compound; space group; case; method; formation energy [eV]
trigonal Ba3 Mn2 O9 W1; P-3m1; neutral interstitial Li atom, 30-site supercell, all Δμ = 0 relative to the elemental phases; DFT-r2SCAN; 0.41